{"formula": "short-circuited SrVO3/PbZr0.5Ti0.5O3/SrVO3 (001) capacitor with a tetragonal P4mm film and VO2-terminated electrodes", "case": "17 cation planes thick, ending in PbO, ordered alloy, cubic perovskite SrVO3 strained to fit the film, abrupt single-domain model", "xc": "r2SCAN+rVV10", "remark": "not checked against measurements", "mid-film ε⊥ (vs. bulk clamped to the film's in-plane lattice) [%]": -0.8, "bulk value of the average out-of-plane cation–anion polar shift [Å]": 0.42}
{"formula": "orthorhombic (Pca2_1) Hf0.5Zr0.5O2(001) ferroelectric capacitor with Ti-terminated TiN(111) electrodes at zero bias", "case": "8 cation planes thick, ordered alloy, at +2% biaxial strain, rock-salt TiN strained to fit the film, abrupt single-domain model, polarization counted from cubic fluorite", "xc": "r2SCAN+rVV10", "remark": "not checked against measurements", "mid-film ε⊥ (vs. bulk clamped to the film's in-plane lattice) [%]": 0.2, "bulk value of the average out-of-plane cation–anion polar shift [Å]": 0.27}
{"formula": "a shorted capacitor of tetragonal (P4mm) BaTiO3 (001) between RuO2-ended SrRuO3(001) electrodes", "case": "17 cation planes thick, ending in BaO, cubic perovskite SrRuO3 strained to fit the film, abrupt single-domain model, with Pb in place of all the outermost cations at its top interface, polarized away from the top interface", "xc": "r2SCAN+rVV10", "remark": "not checked against measurements", "mid-film ε⊥ (vs. bulk clamped to the film's in-plane lattice) [%]": -0.8, "bulk value of the average out-of-plane cation–anion polar shift [Å]": 0.14}
{"formula": "metal-ferroelectric-metal stack of (001)-oriented P4mm KNbO3 and Rh(001) electrodes at zero bias", "case": "17 cation planes thick, ending in KO, fcc Rh strained to fit the film, abrupt single-domain model", "xc": "r2SCAN+rVV10", "remark": "not checked against measurements", "mid-film ε⊥ (vs. bulk clamped to the film's in-plane lattice) [%]": -0.5, "bulk value of the average out-of-plane cation–anion polar shift [Å]": 0.14}
{"formula": "short-circuited Au(111)/wurtzite ZnO(0001)/Au(111) capacitor", "case": "thickness = 8 cation planes, misfit strain applied to the fcc Au electrodes, abrupt interfaces and a single domain assumed", "xc": "r2SCAN+rVV10", "remark": "not checked against measurements; an electrode reconstructed", "mid-film ε⊥ (vs. bulk clamped to the film's in-plane lattice) [%]": -0.4}
{"formula": "short-circuited Pd(111)/wurtzite ZnO(0001)/Pd(111) capacitor", "case": "thickness = 8 cation planes, misfit strain applied to the fcc Pd electrodes, abrupt interfaces and a single domain assumed", "xc": "r2SCAN+rVV10", "remark": "not checked against measurements", "mid-film ε⊥ (vs. bulk clamped to the film's in-plane lattice) [%]": 0.0, "bulk value of the average out-of-plane cation–anion polar shift [Å]": 0.63}
{"formula": "a shorted capacitor of tetragonal (P4mm) KNbO3 (001) between Al(001) electrodes", "case": "16 cation planes thick, ending in NbO2 below and KO above, fcc Al strained to fit the film, abrupt single-domain model, polarized away from the top interface", "xc": "r2SCAN+rVV10", "remark": "not checked against measurements; an electrode reconstructed", "mid-film ε⊥ (vs. bulk clamped to the film's in-plane lattice) [%]": -0.7}
{"formula": "metal-ferroelectric-metal stack of (001)-oriented P4mm PbTiO3 and Pt(001) electrodes at zero bias", "case": "17 cation planes thick, ending in TiO2, fcc Pt strained to fit the film, abrupt single-domain model, with Zr in place of all the outermost cations at its top interface, polarized toward the top interface", "xc": "r2SCAN+rVV10", "remark": "not checked against measurements", "mid-film ε⊥ (vs. bulk clamped to the film's in-plane lattice) [%]": 1.4, "bulk value of the average out-of-plane cation–anion polar shift [Å]": 0.41}